DFT-PBEsol predicts that a sheet of Cd₂SSe (remark: doubtful) has an ionization potential of 4.91 eV. DFT-PBEsol predicts that a sheet of InGa5Te6 (-1.2% biaxial strain in its plane) has an ionization potential of 4.92 eV. DFT-PBEsol predicts that a sheet of Ge3Si3P4As2 (remark: doubtful) has an ionization potential of 5.52 eV. hybrid DFT (HSE06) gives a sheet of cadmium fluoride an ionization potential of 10.33 eV. DFT-PBEsol predicts that a sheet of BiSbTe3 has an ionization potential of 5.10 eV. hybrid DFT (HSE06) gives a sheet of molybdenum dioxide an ionization potential of 7.33 eV. DFT (r2SCAN) predicts that a sheet of TiSn₂S₃Se₃ (remark: doubtful) has an ionization potential of 6.38 eV. HSE06@PBE gives a sheet of tungsten disulfide (+2% biaxial strain in its plane) an ionization potential of 5.81 eV.